| Compound | System | Theory | Remark | Shortest Ru–Ru bond [Å] | Longest Ru-Ru bond distance [Å] | Distance from surface Ru to the bonded Cl atom of the adsorbate [Å] |
|---|---|---|---|---|---|---|
| bare Ru(0001) | surface Ru atom (bonded to 9 Ru, and to Cl of the adsorbate; level with the adsorbate-free surface's top heavy atom; one of 4 alike) beside intact adsorbed HfCp2Cl2, coverage 0.99 per nm² | r2SCAN+rVV10 | at best metastable, as a reacted form is lower | 2.58 | 2.73 | 2.51 |